Within r2SCAN+U, CaTi2O4 (Pnma, #62) is found to have a max. atomic moment of 0.66 μ_B, a magnetization of 0.00 T and a ferromagnetic stabilization energy relative to the lowest competing magnetic order of -51 meV per magnetic atom. Within r2SCAN, CsCoPdAs2 (I-4m2) is found to have a max. atomic moment of 1.74 μ_B, a magnetization of 0.00 T, an absolute DOS spin polarization at EF of 0.00 % and a ferromagnetic stabilization energy relative to the lowest competing magnetic order of -77 meV per magnetic atom. Within r2SCAN, Ti3Mn4Al (P4/mmm, #123) is found to have a max. atomic moment of 2.84 μ_B, a magnetization of 0.69 T and an absolute DOS spin polarization at EF of 49 %. Within r2SCAN+rVV10, TiNi2As2 (P-3m1, #164) (remark: the magnetic order is undecided) is found to have a max. atomic moment of 0.14 μ_B, a magnetization of 0.06 T, an absolute DOS spin polarization at EF of 12 % and a ferromagnetic stabilization energy relative to the lowest competing magnetic order of 0.8 meV per magnetic atom. Within r2SCAN, LuIrO4 (Cmmm, #65) is found to have a max. atomic moment of 0.75 μ_B, a magnetization of 0.00 T and a ferromagnetic stabilization energy relative to the lowest competing magnetic order of -92 meV per magnetic atom. Na3Li3Cu5F21 (P321) was studied in r2SCAN+U, where its max. atomic moment equals 1.22 μ_B, its magnetization equals 0.00 T and its ferromagnetic stabilization energy relative to the lowest competing magnetic order equals -76 meV per magnetic atom. TcMn2C (Cmcm, #63) was studied in r2SCAN, where its max. atomic moment equals 2.64 μ_B, its magnetization equals 0.00 T, its absolute DOS spin polarization at EF equals 0.00 % and its ferromagnetic stabilization energy relative to the lowest competing magnetic order equals -224.1 meV per magnetic atom. YV5Co3 (R-3m, #166) was studied in r2SCAN (remark: the magnetic order is undecided), where its max. atomic moment equals 1.87 μ_B, its magnetization equals 0.34 T, its absolute DOS spin polarization at EF equals 2 % and its ferromagnetic stabilization energy relative to the lowest competing magnetic order equals 1 meV per magnetic atom. Within r2SCAN, K3SrNb2Mo2O12 (C2/c, #15) is found to have a max. atomic moment of 0.52 μ_B, a magnetization of 0.00 T, an absolute DOS spin polarization at EF of 0.00 % and a ferromagnetic stabilization energy relative to the lowest competing magnetic order of -22 meV per magnetic atom. Within SCAN, Ti2IrO6 (P2_1/c, #14) is found to have a max. atomic moment of 0.30 μ_B, a magnetization of 0.00 T and a ferromagnetic stabilization energy relative to the lowest competing magnetic order of -25 meV per magnetic atom. FeBi (P-1, #2) was studied in r2SCAN+rVV10, where its max. atomic moment equals 2.90 μ_B and its absolute DOS spin polarization at EF equals 49 %. CoRuWTe6 (Pnma, #62) was studied in r2SCAN+rVV10, where its max. atomic moment equals 0.64 μ_B, its magnetization equals 0.00 T, its absolute DOS spin polarization at EF equals 0.00 % and its ferromagnetic stabilization energy relative to the lowest competing magnetic order equals -13 meV per magnetic atom. Fe2RuGe7 (I4/mmm, #139) was studied in r2SCAN, where its max. atomic moment equals 1.00 μ_B, its magnetization equals 0.00 T, its absolute DOS spin polarization at EF equals 0.00 % and its ferromagnetic stabilization energy relative to the lowest competing magnetic order equals -7 meV per magnetic atom. CoNiIn3 (C222, #21) was studied in r2SCAN (remark: the magnetic order is undecided), where its max. atomic moment equals 1.71 μ_B, its magnetization equals 0.20 T, its absolute DOS spin polarization at EF equals 16 % and its ferromagnetic stabilization energy relative to the lowest competing magnetic order equals 0.0 meV per magnetic atom. Within r2SCAN+rVV10, Fe2SiO3Se (I4/mmm, #139) is found to have a max. atomic moment of 3.22 μ_B, a magnetization of 0.00 T and a ferromagnetic stabilization energy relative to the lowest competing magnetic order of -63 meV per magnetic atom. Within r2SCAN, Ca3Sb (P4/nmm) (remark: the magnetic order is undecided) is found to have a max. atomic moment of 0.07 μ_B, a magnetization of 0.00 T and an absolute DOS spin polarization at EF of 28 %.